DFT results

[DD-PBE0 on HSE06 geometries] wurtzite AlN, point defect Al_i, charge 0, spin 1/2, about Cs symmetry, nucleus: Al with 4 N at 1.89 to 2.12 Å and 1 Al at 2.48 Å, 3.0 Å from the atom with the most spin, mean of 2 alike: e²qQ/h of ²⁷Al = 12.3 MHz, integrated spin magnetization in the atom's Voronoi volume = 0.077 electrons
[ωB97M-V//ωB97X-D3(BJ)] gaseous ZrCp(NMe2), name: (cyclopentadienyl)(dimethylamido)zirconium: change in cation energy upon geometry optimization from the neutral structure (cation rearranges) = -0.31 eV
[r2SCAN molecular dynamics] bare (100) face of W, one impact of a neutral 8 eV He atom, incident along the normal, on a line that passes 1.21 Å from W at the top and 1.58 Å from W at the top, slab at 0 K, at the moment of the greatest force on the projectile (remark: one trajectory, not a mean): force on the incident particle = 15.8 eV/Å, projectile distance to the closest tungsten atom = 1.36 Å, depth z of the projectile (z = 0 at the topmost host atom, z > 0 below) = -0.45 Å, Ek(projectile) = 0.46 eV
[r2SCAN+rVV10] bare Cu(111) slab, reaction Hf(NEtMe)4 → Hf(NEtMe)3* + NEtMe* (Hf(NEtMe)4 = tetrakis(ethylmethylamido)hafnium), 1.48 nm² supercell (remark: this method missed its lab check on barriers): ΔE‡ (from the adsorbed state) = 0.41 eV, saddle-point energy relative to the isolated reactants = -1.52 eV
[TASK] oxygen vacancy (V_O) close to the interface between amorphous SiO2 and amorphous InGaZnO4 (model 2), a-SiO2 side, 5.7 Å from interface 1, site with 2 Si nearest neighbors (remark: one site in one model; the same calculation in HSE06 missed its lab check): effective electron correlation energy, U_eff, of the defect in charge state +1 = -2.68 eV
[DFT (r2SCAN)] low-density non-crystalline InGaZnO4 (mass density 5.53 g/cm³), Zn atom (bonded to 4 O at 1.92 to 2.03 Å) (the lower in coupling of 2 such), quenched sample no. 2, free of defects (remark: such values missed their lab check; a learned potential made the glass): ⁶⁷Zn NQCC (C_Q) = -16.2 MHz, EFG asymmetry parameter η = 0.17
[r2SCAN+rVV10] γ-InSe (R3m, #160), point defect N_i: N–In nearest-neighbour bond length for charge 0 = 2.10 Å, N–In nearest-neighbour bond length for charge -1 = 2.12 Å
[r2SCAN+rVV10] non-crystalline Nb2O5, reaction Nb-O + H2O → Nb-OH + H-O of one molecule with one Nb-O bond, arithmetic mean across 3 typical bonds (remark: barely checked against measurements; a learned potential made the glass; probably about 0.2 eV too low, to judge by coupled cluster on molecules; the search is unsure in glasses with a metal; at some sites the attacked bond doesn't fully break): TS energy (relative to the isolated molecule and bare glass) = 0.49 eV